Calculated properties

Calculations on Ca2MgRh5Si2 in P4/mbm with a learned potential, quasi-harmonic to first order, on a structure that the potential relaxed and DFT didn't yield a thermal expansion along c at 300 K by a learned potential of 13.2 10⁻⁶/K.
With a learned potential, quasi-harmonic to first order, on a structure that the potential relaxed and DFT didn't, we obtain for Cu2Ge2SiAs4 in I-4m2, no. 119 a thermal expansion along c at 300 K by a learned potential of 6.2 10⁻⁶/K.
Calculations on Mg5Rh6Sb6 in Im-3m, no. 229 with a learned potential, quasi-harmonic to first order, on a structure that the potential relaxed and DFT didn't yield a thermal expansion along c at 300 K by a learned potential of 12.6 10⁻⁶/K.
With a learned potential, quasi-harmonic to first order, on a structure that the potential relaxed and DFT didn't, we obtain for ErGa2 in Imma, no. 74 a thermal expansion along c at 300 K by a learned potential of 13.6 10⁻⁶/K.
Calculations on Y2Os3Al7Si2 in Cmcm with a learned potential, quasi-harmonic to first order, on a structure that the potential relaxed and DFT didn't yield a thermal expansion along c at 300 K by a learned potential of 7.0 10⁻⁶/K.
With a learned potential, quasi-harmonic to first order, on a structure that the potential relaxed and DFT didn't, we obtain for Ca4Pt7Ge6 in Im-3m, no. 229 a thermal expansion along c at 300 K by a learned potential of 12.1 10⁻⁶/K.
Calculations on PaRhPb in F-43m, no. 216 with PET-MAD, quasi-harmonic to first order, on a structure that the potential relaxed and DFT didn't yield a thermal expansion along c at 300 K by a learned potential of 10.4 10⁻⁶/K.
Calculations on Pd5Ga3 in Pbam, no. 55 with a learned potential, quasi-harmonic to first order, on a structure that the potential relaxed and DFT didn't yield a thermal expansion along c at 300 K by a learned potential of 16.5 10⁻⁶/K.
Calculations on Mo2GaB2 in Cmmm, no. 65 with a learned potential, quasi-harmonic to first order, on a structure that the potential relaxed and DFT didn't yield a thermal expansion along c at 300 K by a learned potential of 5.9 10⁻⁶/K.
Calculations on Zr5Ge3B in P6_3/mcm, no. 193 with a learned potential, quasi-harmonic to first order, on a structure that the potential relaxed and DFT didn't yield a thermal expansion along c at 300 K by a learned potential of 10.6 10⁻⁶/K.
With a learned potential, quasi-harmonic to first order, on a structure that the potential relaxed and DFT didn't, we obtain for NiSi4P3 in Pmm2, no. 25 a thermal expansion along c at 300 K by a learned potential of 3.2 10⁻⁶/K.
With a learned potential, quasi-harmonic to first order, on a structure that the potential relaxed and DFT didn't, we obtain for LuMn2B6 in Immm, no. 71 a thermal expansion along c at 300 K by a learned potential of 3.3 10⁻⁶/K.
With a learned potential, quasi-harmonic to first order, on a structure that the potential relaxed and DFT didn't, we obtain for TbNi2P2 in I4/mmm, no. 139 a thermal expansion along c at 300 K by a learned potential of 9.6 10⁻⁶/K.
With a learned potential, quasi-harmonic to first order, on a structure that the potential relaxed and DFT didn't, we obtain for Tb2RhSi3 in Fmmm, no. 69 a thermal expansion along c at 300 K by a learned potential of 11.5 10⁻⁶/K.
In the lab, TaN (P-62m) shows a linear thermal expansion coefficient of 3.2 10⁻⁶/K (ε, hexagonal). Calculations on TaN in P-62m with a learned potential, quasi-harmonic to first order, on a structure that the potential relaxed and DFT didn't yield a thermal expansion along c at 300 K by a learned potential of 5.2 10⁻⁶/K.
With a learned potential, quasi-harmonic to first order, on a structure that the potential relaxed and DFT didn't, we obtain for SrLaTc4Si4 in Cmmm, no. 65 a thermal expansion along c at 300 K by a learned potential of -0.1 10⁻⁶/K.